PBEsol run on GaCo₄Fe₃ (P4/mmm, tetragonal), neutral gallium antisite on the cobalt site, 32-atom simulation cell, with respect to the elemental phases finished: energy of formation = 0.6 eV
PBEsol run on VMn3Te8, neutral V-on-Te antisite (next to 3 Mn) in a sheet, 36-atom cell, from the pure elements (remark: doubtful: the cells may be in different spin or electronic states, so their differences needn't come from the stated change) finished: energy of formation = 2.3 eV
r²SCAN run on NbTa₂V₃C₆ (P4mm, tetragonal), neutral vacant tantalum site (site 2 of 2), 48-atom simulation cell, with respect to the elemental phases finished: energy of formation = 5.3 eV
LDA run on GaCu₄P₁₀ (R3m, rhombohedral), neutral vacant copper site (4-fold site), 30-atom simulation cell, with respect to the elemental phases (remark: doubtful: it includes the strain energy of another functional's geometry) finished: energy of formation = 2.1 eV
r²SCAN run on PdPt₃Ba₂Ge₄ (P4̄m2, tetragonal), neutral vacant barium site, 30-atom simulation cell, with respect to the elemental phases finished: energy of formation = 3.7 eV
vdW-DF3-opt2 run on Ta₂CN (P3̄m1, trigonal), neutral vacant carbon site, 32-atom simulation cell, with respect to the elemental phases (remark: doubtful: it includes the strain energy of another functional's geometry) finished: energy of formation = 1.8 eV
r²SCAN run on Al₂Pd₇Sr₃ (C2/m, monoclinic), neutral palladium antisite on the aluminum site, 36-atom simulation cell, with respect to the elemental phases finished: energy of formation = 1.4 eV
r²SCAN run on NaKCsP (P3̄m1, trigonal), neutral vacant potassium site, 32-atom simulation cell, with respect to the elemental phases finished: energy of formation = 1.2 eV
MS1 run on SrGeV2O8 (P-3), neutral V vacancy, 36-atom cell, from the pure elements (remark: doubtful: it includes the strain energy of another functional's geometry) finished: energy of formation = 11.3 eV
r2SCAN+SOC run on Al₃Cu₂Ba (Cmcm, orthorhombic), neutral vacant barium site, 24-atom simulation cell, with respect to the elemental phases (remark: doubtful: it includes the strain energy of another functional's geometry) finished: energy of formation = 2.2 eV
revTPSS run on WRuO₅ (Pmma, orthorhombic), neutral fluorine interstitial defect, 28-atom simulation cell, with respect to the elemental phases (remark: doubtful: it includes the strain energy of another functional's geometry) finished: energy of formation = -0.2 eV
r²SCAN run on BiIn₂Te (R3̄m, rhombohedral), neutral bismuth antisite on the indium site, 28-atom simulation cell, with respect to the elemental phases finished: energy of formation = 0.3 eV